According to r2SCAN on HSE06 geometries, the Sc_{Mg}–Vac_{O} center in B1 MgO (charge 0, spin 1/2, about C2v symmetry, nucleus: Mg with 5 O at 2.07 to 2.13 Å, 2.94 Å from the atom with the most spin, mean of 2 alike) has a magnesium-25 quadrupole coupling constant eQV_zz/h of -0.82 MHz and a ∫(ρ↑ − ρ↓) dV over the atom's Voronoi cell of 0.008 electrons.